AgRu(PO4)2 [C2/m]
functional: DFT-r2SCAN
remark: may be too low, without LO-TO splitting
highest phonon frequency: 1160 cm-1

MgPdTeO6 [P-31c]
functional: DFT-r2SCAN
mean on site force constant (Mg): 101 N/m
mean on site force constant (Pd): 678 N/m
mean on site force constant (Te): 704 N/m
mean on site force constant (O): 252 N/m

orthorhombic BaSi2
functional: DFT-r2SCAN
rms displacement at 298 K (Ba, a): 0.117 Å
rms displacement at 298 K (Ba, b): 0.111 Å
rms displacement at 298 K (Ba, c): 0.112 Å
rms displacement at 298 K (Si, a): 0.119 Å
rms displacement at 298 K (Si, b): 0.119 Å
rms displacement at 298 K (Si, c): 0.115 Å

BaGe2O5 [Cmce]
functional: DFT-r2SCAN
highest mode slope: 3.9 cm-1/GPa
highest mode Gruneisen parameter: 0.46
least Gruneisen parameter of modes from 50 cm-1: 0.42
bulk modulus: 105 GPa

Y2P4O13 [C2221]
functional: DFT-r2SCAN
strongest infrared line: 1210 cm-1
strongest infrared line's intensity: 2613 km/mol
total infrared intensity: 15626 km/mol
highest polar longitudinal frequency: 1345 cm-1

Rb2NaCo(CN)6 [P21/c]
functional: DFT-r2SCAN
rms displacement at 298 K (N, a): 0.188 Å
rms displacement at 298 K (N, b): 0.183 Å
rms displacement at 298 K (N, c): 0.192 Å

La2MgSnO6 [R-3], holes
functional: HSE06 + SOC
Seebeck coefficient at 600 K (doping 1e+18 per cm³): 823 μV/K
Seebeck coefficient at 600 K (doping 1e+19 per cm³): 624 μV/K
Seebeck coefficient at 600 K (doping 1e+20 per cm³): 426 μV/K
Seebeck coefficient at 600 K (doping 1e+21 per cm³): 229 μV/K

ordered GeSe0.5S0.5 [Pmc2_1]
functional: DFT-r2SCAN
refractive indices for light polarised (along a): 3.508
refractive indices for light polarised (along b): 3.385
refractive indices for light polarised (along c): 3.421

tetragonal LaOF [P4/nmm], 300 K
functional: DFT-r2SCAN
lattice thermal conductivity (a): 8.3 W/(m K)
lattice thermal conductivity (b): 8.3 W/(m K)
lattice thermal conductivity (c): 4.7 W/(m K)

YB4 [P4/mbm], holes
functional: r²SCAN + SOC
remark: The undoped crystal's own electrons and holes change the coefficient by 10 μV/K or more up to 10²¹ per cm³ at 300 K, up to 10²¹ at 600 K and up to 10²¹ at 900 K, and the second set's often at heavier doping and lower temperature too. Those values hang on the overlap, and on giving electrons and holes the same relaxation time. r2SCAN can close a real gap. HSE06 gives these bands no gap
Seebeck coefficient at 300 K (doping 1e+18 per cm³): 2 μV/K
Seebeck coefficient at 300 K (doping 1e+19 per cm³): 2 μV/K
Seebeck coefficient at 300 K (doping 1e+20 per cm³): 2 μV/K
Seebeck coefficient at 300 K (doping 1e+21 per cm³): 2 μV/K

Pd5Al [Pnma]
functional: DFT-PBEsol
highest phonon energy: 39 meV

Zr2Pd2InSb [I-42d], holes
functional: r²SCAN + SOC
remark: The undoped crystal's own electrons and holes change the coefficient by 10 μV/K or more up to 10¹⁹ per cm³ at 600 K and up to 10²⁰ at 900 K, and the second set's often at heavier doping and lower temperature too. Those values, of which some even have their sign reversed, hang on the gap, and on giving electrons and holes the same relaxation time. HSE06 gives these bands a gap of 0.63 eV
highest power factor over relaxation time (300 K): 15 ×10¹⁰ W/(m K² s)
highest power factor over relaxation time (600 K): 36 ×10¹⁰ W/(m K² s)
highest power factor over relaxation time (900 K): 49 ×10¹⁰ W/(m K² s)